First-principles data

Crystal; Space group; Case; Theory; Remark; Result
triclinic C12H14N4O6Cd; P-1, No. 2; -; r²SCAN+D3(BJ); doubtful; hole mass (harmonic mean over directions) 2.833 m_e
monoclinic ZnInI3; C2/m, No. 12; -; r²SCAN+rVV10; -; volume 38.1 Å³ per atom
tetragonal GaZnCuIr; I-4m2, No. 119; (001) biaxial strain, ε∥ = +2.4%, ε⊥ = 0; r2SCAN meta-GGA; -; "density of states within about 0.2 eV of the Fermi level 0.323 states/eV per atom; mean Fermi velocity 7.293 10⁵ m/s; energy relative to the unstrained cell 16.92 meV/atom; mean in-plane stress, positive in tension 7.981 GPa"
cubic GaCu3; Fm-3m, No. 225; lattice fixed to that of Co3Ga; r2SCAN meta-GGA; -; "density of states within about 0.2 eV of the Fermi level 0.245 states/eV per atom; mean Fermi velocity 12.54 10⁵ m/s; shear modulus (Hill average) 44.49 GPa; Young's modulus (Hill average) 124.3 GPa; elastic constant C11 207.6 GPa; elastic constant C12 199.8 GPa"
tetragonal Ga2AuCoLa; P4/nmm, No. 129; -; HSEsol; without LO-TO splitting; top optical phonon 253 cm⁻¹
monoclinic C6Cl2N2S4; P21/c, No. 14; +2.4% biaxial strain parallel to (001); HSE06+D3; -; longest distance from Cl to its first shell of neighbours 1.703 Å
V3Si5C8; P3m1; -; r2SCAN meta-GGA; -; net moment 0.18 μB per atom
orthorhombic BiAuCs2; Cmcm, No. 63; +1.5% biaxial strain parallel to (100); r2SCAN meta-GGA; -; "hole mass (harmonic mean over directions) 1.315 m_e; energy relative to the unstrained cell 1.754 meV/atom; mean in-plane stress, positive in tension 0.445 GPa"
rhombohedral Zn2Pb2S3Se; R3m, No. 160; -; MACE-MPA-0+D3(BJ) (machine-learned potential); -; "elastic constant C44 33.34 GPa; Poisson's ratio (Hill average) 0.378; longitudinal speed of sound in a polycrystal 3.719 km/s; transverse speed of sound in a polycrystal 1.647 km/s; elastic Debye temperature 200.2 K"
Y3PtAg2; P4/mmm; -; AM05; -; density of states within about 0.2 eV of the Fermi level 0.760 states/eV per atom
Hf4SnS4Se6; P3m1; +2% uniaxial strain along [1-100]; HSE06 hybrid DFT; -; calculated band gap 1.00 eV
orthorhombic Zr4Ba4O11; Amm2, No. 38; -; MACE-MPA-0 (machine-learned potential); doubtful; bulk modulus 128 GPa